Computed values

Crystal & Space group & Case & Method & Calculated Eg (direct) [eV] & experimental value \\
\hline
Ga2CS & P3m1, #156 & on the lattice of Al2CS & PBE & 1.287 & - \\
2H-aluminum nitride & - & - & BLYP & 4.185 & band gap 6.0 eV (wurtzite, 300 K) \\
In2CS & P3m1, #156 & -1% biaxial strain in the (0001) plane & HSE06 & 0.466 & - \\
CaPb2Zr3O9 & Amm2, #38 & -1% uniaxial strain along [010] & vdW-DF-cx & 3.353 & - \\
GaB2N2P & Cm, #8 & at 5 GPa & rev-vdW-DF2 & 1.426 & - \\
scandium aluminate & R3, #146 & - & WC & 4.492 & - \\
ScBiO3 & P6_3/mmc, #194 & - & PBEsol & 1.766 & - \\
NaPb2O6I & Fm-3m, #225 & - & PBEsol & 2.832 & - \\